Compound  Space group  Case  Method  Result  expt.
orthorhombic Cu2Se4SiZn  -  -1% isotropic strain within the (010) plane  SCAN+rVV10  calculated minimum direct energy gap 0.894 eV  unstrained Cu2Se4SiZn (wurtz-stannite, Pmn21): smallest direct gap 2.35 eV (300 K)
HfO8SiTiZr  I-4, #82  -  HSE06  calculated minimum direct energy gap 5.102 eV  -
BrCl5Cs2Ni  I4mm, #107  +1.2% isotropic strain within the (001) plane  HSE06  calculated minimum direct energy gap 1.843 eV; strain-induced change in total energy 0.309 meV atom⁻¹; ⟨σ∥⟩ (tension positive) 0.192 GPa  -
rhombohedral perovskite KNbO3  -  -3% isotropic strain within the (11-20) plane  DD-RSH-CAM  calculated minimum direct energy gap 5.551 eV  -